When an O atom (bonded to 2 Ga and 1 Zn; to 2 Ga and 2 Zn without the defect; 3.36 Å from the defect) at interstitial H (charge +1; as a hydroxyl; nearest metals Ga at 2.4 Å, Ga at 2.7 Å, Zn at 2.7 Å, Ga at 2.8 Å and Ga at 3.2 Å) in a-InGaZnO4 is calculated with LAK on r2SCAN geometries (remark: such values missed their lab check; a learned potential made the glass; includes a lasting rearrangement of the glass), the quadrupole coupling C_Q of ¹⁷O is -2.47 MHz.